Relaxed structures from a DFT study of Ir on Ti's site at the top of the slip by 1/3[-12-10] on (10-10) in Ti (P63/mmc)

They can include metastable forms and reference structures, such as a clean host or a free molecule. Learned potentials proposed many of the starting structures, and made any amorphous part.

A guest at one site (IrTi143, net moment 2.1 μB), relaxed in r2SCAN with the slip held:
144
Lattice="5.8718 -9.2776 0 5.8718 9.2776 0 0.4404 0 23.0666" pbc="T T T"
Ti 5.874 -5.797 0.769
Ti 2.935 -1.162 0.768
Ti 5.871 -1.158 0.773
Ti 8.808 -1.157 0.776
Ti 2.935 3.482 0.768
Ti 5.871 3.477 0.773
Ti 8.808 3.476 0.776
Ti 5.874 8.117 0.769
Ti 4.406 -3.484 1.644
Ti 7.338 -3.468 1.643
Ti 1.468 1.16 1.64
Ti 4.402 1.16 1.639
Ti 10.277 1.16 1.648
Ti 4.406 5.803 1.644
Ti 7.338 5.787 1.643
Ti 7.339 1.16 1.657
Ti 4.406 -5.806 3.32
Ti 7.338 -5.79 3.296
Ti 1.466 -1.168 3.296
Ti 4.405 -1.158 3.303
Ti 7.339 -1.153 3.336
Ti 10.278 -1.152 3.32
Ti 4.405 3.478 3.303
Ti 7.339 3.473 3.336
Ti 5.89 -8.118 4.212
Ti 2.943 -3.499 4.199
Ti 5.867 -3.471 4.212
Ti 8.815 -3.459 4.199
Ti 2.927 1.16 4.193
Ti 5.854 1.16 4.221
Ti 8.811 1.16 4.233
Ti 5.867 5.79 4.212
Ti 5.88 -5.802 5.84
Ti 2.931 -1.18 5.8
Ti 2.931 3.499 5.8
Ti 5.88 8.122 5.84
Ti 5.858 -1.15 5.867
Ti 8.818 -1.147 5.878
Ti 5.858 3.469 5.867
Ti 8.818 3.467 5.878
Ti 4.414 -3.459 6.801
Ti 7.342 -3.456 6.763
Ti 1.516 1.16 6.794
Ti 4.337 1.16 6.782
Ti 7.305 1.16 6.8
Ti 10.305 1.16 6.799
Ti 4.414 5.778 6.801
Ti 7.342 5.775 6.763
Ti 4.469 -5.808 8.342
Ti 7.404 -5.774 8.281
Ti 1.532 -1.184 8.281
Ti 10.341 -1.151 8.342
Ti 4.299 -1.108 8.389
Ti 7.315 -1.128 8.356
Ti 4.299 3.428 8.389
Ti 7.315 3.447 8.356
Ti 2.956 -3.495 9.354
Ti 5.917 -3.451 9.393
Ti 8.827 -3.463 9.354
Ti 8.84 1.16 9.385
Ti 5.917 5.77 9.393
Ti 5.911 -8.118 9.456
Ir 2.818 1.16 9.491
Ti 5.786 1.16 9.506
Ti 7.761 -5.836 10.898
Ti 1.889 -1.122 10.898
Ti 4.828 -5.797 10.989
Ti 7.762 -1.174 11.003
Ti 10.7 -1.161 10.989
Ti 7.762 3.493 11.003
Ti 4.898 -1.171 11.072
Ti 4.898 3.49 11.072
Ti 3.465 1.16 11.872
Ti 3.324 -3.463 12.039
Ti 9.196 -3.495 12.039
Ti 6.331 -8.118 12.056
Ti 6.285 -3.499 12.056
Ti 6.354 1.16 12.096
Ti 9.259 1.16 12.054
Ti 6.285 5.818 12.056
Ti 6.312 -5.795 13.602
Ti 6.329 -1.168 13.639
Ti 9.249 -1.168 13.603
Ti 3.359 -1.13 13.576
Ti 3.359 3.449 13.576
Ti 6.329 3.487 13.639
Ti 9.249 3.487 13.603
Ti 6.312 8.114 13.602
Ti 4.823 -3.467 14.531
Ti 7.779 -3.487 14.548
Ti 1.915 1.16 14.512
Ti 4.855 1.16 14.536
Ti 10.725 1.16 14.54
Ti 4.823 5.787 14.531
Ti 7.779 5.806 14.548
Ti 7.799 1.16 14.564
Ti 4.842 -5.796 16.17
Ti 7.784 -5.809 16.171
Ti 4.838 -1.159 16.176
Ti 7.785 -1.165 16.189
Ti 10.714 -1.162 16.17
Ti 1.912 -1.149 16.171
Ti 4.838 3.479 16.176
Ti 7.785 3.484 16.189
Ti 6.316 -8.118 17.066
Ti 3.372 -3.478 17.074
Ti 6.308 -3.48 17.061
Ti 9.244 -3.48 17.074
Ti 3.384 1.16 17.062
Ti 6.313 1.16 17.066
Ti 9.254 1.16 17.077
Ti 6.308 5.8 17.061
Ti 6.311 -5.797 18.737
Ti 3.374 -1.156 18.739
Ti 6.311 -1.16 18.74
Ti 9.252 -1.161 18.745
Ti 3.374 3.476 18.739
Ti 6.311 3.48 18.74
Ti 9.252 3.48 18.745
Ti 6.311 8.116 18.737
Ti 4.843 -3.477 19.612
Ti 7.779 -3.477 19.611
Ti 1.907 1.16 19.608
Ti 4.845 1.16 19.611
Ti 7.78 1.16 19.613
Ti 10.719 1.16 19.614
Ti 4.843 5.796 19.612
Ti 7.779 5.797 19.611
Ti 4.845 -5.798 21.294
Ti 7.78 -5.799 21.29
Ti 1.908 -1.16 21.29
Ti 4.844 -1.159 21.293
Ti 7.78 -1.16 21.295
Ti 10.717 -1.16 21.294
Ti 4.844 3.478 21.293
Ti 7.78 3.48 21.295
Ti 6.312 -8.118 22.157
Ti 3.376 -3.482 22.157
Ti 6.312 -3.478 22.157
Ti 9.248 -3.476 22.157
Ti 3.376 1.16 22.155
Ti 6.315 1.16 22.159
Ti 9.247 1.16 22.16
Ti 6.312 5.797 22.157

A guest at one site (IrTi143), relaxed in r2SCAN with the slip held:
144
Lattice="5.8718 -9.2776 0 5.8718 9.2776 0 0.4404 0 23.0666" pbc="T T T"
Ti 5.832 3.479 0.736
Ti 8.846 3.479 0.735
Ti 5.939 -5.799 0.777
Ti 2.929 -1.163 0.761
Ti 5.879 -1.158 0.761
Ti 8.8 -1.157 0.761
Ti 2.871 3.479 0.782
Ti 5.879 8.117 0.761
Ti 4.41 -3.485 1.624
Ti 4.398 1.163 1.625
Ti 7.339 1.185 1.62
Ti 10.282 1.165 1.624
Ti 4.398 5.796 1.625
Ti 7.339 5.774 1.62
Ti 7.34 -3.447 1.689
Ti 1.468 1.127 1.689
Ti 4.414 -5.799 3.295
Ti 7.338 -5.799 3.314
Ti 1.468 -1.176 3.316
Ti 4.404 -1.161 3.301
Ti 10.276 -1.159 3.301
Ti 7.34 -1.144 3.316
Ti 4.395 3.479 3.294
Ti 7.34 3.479 3.3
Ti 5.87 -8.119 4.212
Ti 2.94 -3.483 4.191
Ti 5.87 -3.478 4.212
Ti 8.81 -3.478 4.211
Ti 2.938 1.159 4.211
Ti 5.868 1.163 4.192
Ti 8.812 1.164 4.191
Ti 5.868 5.795 4.192
Ti 5.871 -5.799 5.841
Ti 2.938 -1.166 5.837
Ti 5.87 -1.155 5.838
Ti 8.81 -1.154 5.837
Ti 2.936 3.479 5.84
Ti 5.868 3.479 5.827
Ti 8.811 3.479 5.83
Ti 5.87 8.113 5.838
Ti 4.404 -3.48 6.772
Ti 7.341 -3.478 6.774
Ti 1.469 1.158 6.774
Ti 4.403 1.159 6.773
Ti 7.339 1.163 6.766
Ti 10.276 1.16 6.772
Ti 4.403 5.799 6.773
Ti 7.339 5.796 6.766
Ti 4.399 -5.799 8.342
Ti 7.341 -5.799 8.348
Ti 1.469 -1.161 8.339
Ti 4.404 -1.16 8.341
Ti 7.341 -1.158 8.339
Ti 10.276 -1.16 8.341
Ti 4.408 3.479 8.334
Ti 7.337 3.479 8.335
Ti 5.87 -8.116 9.384
Ti 2.933 -3.478 9.38
Ti 5.87 -3.481 9.384
Ti 8.811 -3.481 9.392
Ti 2.939 1.162 9.392
Ti 5.873 1.158 9.384
Ti 8.805 1.158 9.38
Ti 5.873 5.8 9.384
Ti 4.849 -5.799 11.01
Ti 7.785 -5.799 11.024
Ti 1.908 -1.161 11.007
Ti 4.844 -1.16 11.011
Ti 7.779 -1.158 11.007
Ti 10.716 -1.159 11.011
Ti 4.838 3.479 11.001
Ti 7.779 3.479 11.006
Ti 3.378 -3.479 12.047
Ti 6.308 1.159 12.05
Ti 9.25 1.159 12.047
Ti 6.308 5.799 12.05
Ti 6.314 -8.116 12.053
Ti 6.314 -3.481 12.053
Ti 9.248 -3.48 12.059
Ti 3.376 1.16 12.059
Ti 6.306 -5.799 13.632
Ti 3.372 -1.157 13.622
Ti 6.316 -1.165 13.621
Ti 9.244 -1.162 13.622
Ti 3.385 3.479 13.63
Ti 6.305 3.479 13.62
Ti 9.253 3.479 13.621
Ti 6.316 8.123 13.621
Ti 7.779 1.163 14.542
Ti 7.779 5.795 14.542
Ti 4.842 -3.471 14.555
Ti 7.781 -3.497 14.561
Ti 4.846 1.149 14.557
Ti 1.909 1.178 14.561
Ti 10.714 1.151 14.555
Ti 4.846 5.809 14.557
Ti 4.848 -5.799 16.186
Ti 7.781 -5.799 16.246
Ti 1.908 -1.163 16.165
Ti 4.845 -1.16 16.22
Ti 7.78 -1.156 16.165
Ti 10.717 -1.159 16.22
Ti 4.84 3.479 16.185
Ti 7.78 3.479 16.188
Ti 6.324 -8.112 17.079
Ti 3.373 -3.479 17.074
Ti 6.324 -3.485 17.079
Ti 9.236 -3.484 17.08
Ti 3.364 1.164 17.08
Ti 6.315 1.16 17.075
Ti 9.245 1.159 17.074
Ti 6.315 5.798 17.075
Ti 6.347 -1.192 18.747
Ti 9.213 -1.191 18.747
Ti 3.341 -1.129 18.747
Ti 6.347 8.15 18.747
Ti 6.241 -5.799 18.771
Ti 3.448 3.479 18.767
Ti 6.315 3.479 18.752
Ti 9.244 3.479 18.752
Ti 4.798 -3.439 19.591
Ti 4.89 1.118 19.591
Ti 10.67 1.119 19.591
Ti 7.779 1.152 19.601
Ti 4.89 5.84 19.591
Ti 7.779 5.806 19.601
Ti 7.781 -3.589 19.695
Ti 1.91 1.27 19.695
Ti 4.886 -5.799 21.222
Ti 4.8 3.479 21.221
Ir 7.785 -5.799 21.303
Ti 4.844 -1.159 21.331
Ti 7.78 -1.209 21.281
Ti 10.716 -1.161 21.331
Ti 1.908 -1.11 21.281
Ti 7.78 3.479 21.287
Ti 6.349 -8.093 22.138
Ti 3.385 -3.492 22.146
Ti 6.349 -3.504 22.138
Ti 9.21 -3.504 22.142
Ti 3.338 1.184 22.142
Ti 6.305 1.173 22.147
Ti 9.257 1.172 22.146
Ti 6.305 5.786 22.147
